First-principles data

We ran r2SCAN+rVV10 on LuPSe4 (P-1) and found that its Bader partial charge averaged over Lu sites is 1.92 e, its Bader partial charge averaged over P sites is 0.51 e and its Bader partial charge averaged over Se sites is -0.61 e.
When Tl3HgSe2 (C2/m) is calculated with r2SCAN+rVV10, the Bader partial charge averaged over Tl sites is 0.46 e, the Bader partial charge averaged over Hg sites is 0.09 e and the Bader partial charge averaged over Se sites is -0.73 e.
When Ni7GaSb2As2 (I4/mmm) is calculated with DFT (r2SCAN), the Bader partial charge averaged over Ni sites is -0.09 e, the Bader partial charge averaged over Ga sites is 0.43 e, the Bader partial charge averaged over Sb sites is 0.26 e and the Bader partial charge averaged over As sites is -0.15 e.
When La₃AsSe₆ (No. 36) is calculated with r2SCAN+rVV10, the Bader partial charge averaged over La sites is 1.86 e, the Bader partial charge averaged over As sites is 0.61 e and the Bader partial charge averaged over Se sites is -1.03 e.